DFT results

1. perovskite-phase SrHfO$_{3}$ with 2 yttrium substituted for hafnium and 1 oxygen vacancy for every 8 formula units, lowest-energy configuration found, zero stress, space group Pm, pseudocubic axes with a ≤ b ≤ c: PBEsol on r2SCAN+rVV10 geometries (remark: not checked against measurements) mean Born effective charge of Y along a 2.94 e, mean Born effective charge of Y along b 4.25 e, mean Born effective charge of Y along c 4.31 e, mean Born effective charge of O along a -2.61 e, mean Born effective charge of O along b -2.67 e, mean Born effective charge of O along c -2.66 e
2. perovskite SrTiO3 with 1 Y for Ti and 1 interstitial H in 8 formula units, lowest arrangement found, stress-free, space group P1, pseudocubic axes a ≤ b ≤ c: PBEsol on r2SCAN+rVV10 geometries (remark: not checked against measurements) mean Born effective charge of Y along a 4.76 e, mean Born effective charge of Y along b 4.56 e, mean Born effective charge of Y along c 4.89 e, mean Born effective charge of O along a -2.95 e, mean Born effective charge of O along b -2.80 e, mean Born effective charge of O along c -2.72 e